[LC-ωPBE-D3(BJ)/SMD//B3LYP-D4] the aqueous cleavage of the Si-N bond of Si(NHSiH3)(NH2)2-NHSiH3 (a cluster model of silicon nitride) by water (helped by H3PO4), 3 further explicit waters, etchant at 1 mol/L, associative path (remark: this method missed its lab check; in ωB97M-V/SMD it lies below a neighboring minimum, so is no barrier from that side): Gibbs energy of the third transition state relative to the separated reactants (2 H transfers, 25 °C) = -6.4 kJ/mol, Gibbs energy of the fourth transition state relative to the separated reactants (H transfer, 25 °C) = -37.3 kJ/mol, Gibbs energy of the fifth transition state relative to the separated reactants (H transfer, 25 °C) = -30.4 kJ/mol
[ωB97M-V/C-PCM//B3LYP-D4] combined attack of HF and H3O⁺ on a Si(OSiH3)2(OH)-OSiH3 cluster representing SiO2 with Si–O bond rupture in aqueous medium, extra explicit H2O: 3, etchant: 1 mol/L, preassociated, mechanism: associative (remark: this method missed its lab check; in ωB97M-V/SMD it lies below a neighboring minimum, so is no barrier from that side): Gibbs energy of the third transition state relative to the separated reactants (Si-O breaks, 25 °C) = 37.4 kJ/mol
[LC-ωPBE-D3(BJ)/SMD//B3LYP-D4] the aqueous cleavage of the Si-Ge bond of Si(SiH3)2(OH)-GeH3 (a cluster model of SiGe) by HF, 3 further explicit waters, etchant at 1 mol/L, associative path (remark: this method missed its lab check; in ωB97M-V/SMD it lies below a neighboring minimum, so is no barrier from that side): Gibbs energy of the third transition state relative to the separated reactants (2 H transfers, 25 °C) = 74.4 kJ/mol
[ωB97M-V/C-PCM//B3LYP-D4] aqueous cleavage of the Si-O bond of Si(OH)2-O in the ring Si(OH)2O(SiH2O)3 (a cluster model of SiO2) by H3PO4, 1 M etchant, 3 more waters treated explicitly, associative channel (remark: this method missed its lab check; in ωB97M-V/SMD it lies below a neighboring minimum, so is no barrier from that side): Gibbs energy of the third transition state relative to the separated reactants (Si-O breaks, 25 °C) = 62.3 kJ/mol
[ωB97M-V/SMD//B3LYP-D4] Ge-Ge bond cleavage by H3PO4 in the germanium cluster model Ge(GeH3)(OH)2-GeH3 in water, 1 M etchant, 3 more waters treated explicitly, associative channel (remark: this method missed its lab check; in ωB97M-V/SMD it lies below a neighboring minimum, so is no barrier from that side): Gibbs energy of the third transition state relative to the separated reactants (2 H transfers, 25 °C) = 118.5 kJ/mol
[ωB97M-V/C-PCM//B3LYP-D4] aqueous cleavage of the Si-Si bond of SiH(OSiH3)2-SiH3 (a cluster model of silicon's native oxide) by water, microsolvated by 3 additional waters, in pure water, associative channel (remark: this method missed its lab check; in ωB97M-V/SMD it lies below a neighboring minimum, so is no barrier from that side): Gibbs energy of the third transition state relative to the separated reactants (2 H transfers, 25 °C) = 73.9 kJ/mol
[ωB97M-V/C-PCM//B3LYP-D4] Si–C bond cleavage in Si(OH)3-CH2SiH3 (SiC or SiCO cluster model) via acid hydrolysis with H3O⁺ in water, with 3 extra water molecules treated explicitly, 1 mol L⁻¹ etchant, via a dissociative pathway (remark: this method missed its lab check; in ωB97M-V/SMD it lies below a neighboring minimum, so is no barrier from that side; probably too high, as the hydronium must stay beside the bond): Gibbs energy of the third transition state relative to the separated reactants (H transfer, 25 °C) = 131.8 kJ/mol
[ωB97M-V/C-PCM//B3LYP-D4] the aqueous cleavage of the Si-O bond of SiH(OH)2-OSiH3 (a cluster model of hydrogen silsesquioxane) by HF with H3O⁺, 3 further explicit waters, etchant at 1 mol/L, its parts already together, associative path (remark: this method missed its lab check; in ωB97M-V/SMD it lies below a neighboring minimum, so is no barrier from that side): Gibbs energy of the third transition state relative to the separated reactants (Si-O breaks, 25 °C) = 36.0 kJ/mol
[PBE0-D3(BJ)/SMD//B3LYP-D4] OH⁻-induced splitting of the Si–N bond of the water-solvated silicon nitride cluster SiH(OH)2-NHSiH3, 1 M etchant, 3 more waters treated explicitly, associative channel (remark: this method missed its lab check; in ωB97M-V/SMD it lies below a neighboring minimum, so is no barrier from that side): Gibbs energy of the third transition state relative to the separated reactants (Si-N breaks, 25 °C) = 35.2 kJ/mol
[LC-ωPBE-D3(BJ)/SMD//B3LYP-D4] the aqueous cleavage of the Si-O bond of Si(OSiH3)F2-OSiH3 (a cluster model of SiO2) by water (helped by ethylenediamine), 3 further explicit waters, etchant at 1 mol/L, associative path (remark: this method missed its lab check; in ωB97M-V/SMD it lies below a neighboring minimum, so is no barrier from that side): Gibbs energy of the third transition state relative to the separated reactants (H transfer, 25 °C) = -24.3 kJ/mol
[PBE0-D3(BJ)/SMD//B3LYP-D4] breaking of the Ga-As bond in a cluster model of GaAs, Ga(OH)2(H2O)-AsH2, on reaction with HF2⁻ in the aqueous phase, explicit solvation by 3 further H2O, 1 mol dm⁻³ etchant, mechanism in which the metal first coordinates the new ligand (remark: this method missed its lab check; in ωB97M-V/SMD it lies below a neighboring minimum, so is no barrier from that side; the vibrations don't confirm a saddle; includes the metal's uptake of water; the metal may hold too few waters): Gibbs energy of the third transition state relative to the separated reactants (Ga-As breaks, 25 °C) = 15.9 kJ/mol
[PBE0-D3(BJ)/SMD//B3LYP-D4] Si-Ge bond breaking by HF(aq) in SiGe modeled as a Si(GeH3)(OH)2-GeH3 cluster, 1 M etchant, 3 more waters treated explicitly, associative channel (remark: this method missed its lab check; in ωB97M-V/SMD it lies below a neighboring minimum, so is no barrier from that side): Gibbs energy of the third transition state relative to the separated reactants (H transfer, 25 °C) = 35.1 kJ/mol